the reaction TiCpCl* → TiCl* + (Cp)* on Si/Ti-terminated C54-TiSi2(131) (axes a < b < c) by rev-vdW-DF2 (remark: the saddle has no imaginary mode on a rigid slab; the surface itself rearranges; DFT didn't follow the whole path) -> length of the breaking Ti-C bond in the transition state 3.46 Å, Bader charge on the adsorbate in the transition state (net) 0.01 e, ZPE correction to Ea,fwd 0.00 eV